{"compound": "Ga6PNAs3Sb", "space_group": "Cm", "system": "-1% equibiaxial strain in (010)", "method": "PBEsol", "density of states within about 0.4 eV of the Fermi level [states/eV per atom]": 0.086}
{"compound": "TiZr2TaSe8", "space_group": "C2/m", "system": "-0.75% equibiaxial strain in (100)", "method": "GFN1-xTB (tight binding)", "remark": "doubtful: it relaxed to a cell whose proportions differ from the given one's by over 8%", "density of states within about 0.4 eV of the Fermi level [states/eV per atom]": 0.710, "energy relative to the unstrained cell [meV/atom]": 0.632, "mean in-plane stress, positive in tension [GPa]": -0.752}
{"compound": "BaPb3", "space_group": "R-3m", "system": "-2% uniaxial strain parallel to [0001]", "method": "LDA", "density of states within about 0.4 eV of the Fermi level [states/eV per atom]": 0.476, "energy relative to the unstrained cell [meV/atom]": 2.814, "uniaxial stress, positive in tension [GPa]": -1.390}
{"compound": "Ti3MoS8", "space_group": "P-6m2", "system": "+1.6% uniaxial strain parallel to [11-20]", "method": "PBE+D3(BJ)", "remark": "doubtful", "density of states within about 0.4 eV of the Fermi level [states/eV per atom]": 0.272}
{"compound": "B5AlSb6", "space_group": "P3m1", "method": "PBEsol", "density of states within about 0.4 eV of the Fermi level [states/eV per atom]": 0.113}
{"compound": "Ru2PdNiSi8", "space_group": "P2/m", "method": "PBEsol", "density of states within about 0.4 eV of the Fermi level [states/eV per atom]": 0.358}
{"compound": "LaYB6C6", "space_group": "R3m", "method": "PBE", "density of states within about 0.4 eV of the Fermi level [states/eV per atom]": 0.192}
{"compound": "Cr4OTe3Cl4", "space_group": "Pmm2", "method": "rev-vdW-DF2", "density of states within about 0.4 eV of the Fermi level [states/eV per atom]": 0.435, "spin polarisation near the Fermi level [%]": 77.73, "largest spin moment on one atom [μB]": 3.340}